Calculated properties

When gallium aluminum nitride (GaAl$_{2}$N$_{3}$) in P3m1 (P3m1 ordering, 33% unlike pairs) is calculated with GGA-PBEsol, the configurational energy relative to the ordered P3m1 structure containing 17% unlike pairs is 1.017 meV per atom.
We ran GGA-PBE on gallium aluminum arsenide (Ga$_{2}$AlAs$_{3}$) in P6$_{3}$mc and found that its configurational energy relative to the ordered P3m1 structure containing 17% unlike pairs is 0.825 meV per atom.
We ran HSE06 on Ga2AlN3 in P63mc (remark: doubtful: it includes the strain energy of another functional's geometry) and found that its configurational energy relative to the ordered P3m1 structure containing 17% unlike pairs is 0.747 meV per atom.
When scandium gallium nitride (Sc$_{2}$GaN$_{3}$) in P$\bar{6}$m2 (P3m1 ordering, 33% unlike pairs) is calculated with r²SCAN, the configurational energy relative to the ordered P3m1 structure containing 17% unlike pairs is 1.583 meV per atom.